DFT results

- Ga6P3As2Sb (space group Cm), -1% biaxial strain in the (010) plane: GGA-PBEsol distance from P to its farthest first-shell neighbor 2.406 angstrom, lattice strain perpendicular to the (010) planes 0.578 %
- Au2SiP2 (space group Cmcm, #63), under 3 GPa: r²SCAN distance from P to its farthest first-shell neighbor 2.305 angstrom, volume change -3.036 %